| Compound | Space group | Method | Density of states within about 0.2 eV of the Fermi energy [states/eV per atom] |
|---|---|---|---|
| Ga3AlN3Sb | Cm | BEEF-vdW | 0.055 |
| hexagonal Nb₄GePN₂ | P-6m2 | WC | 0.477 |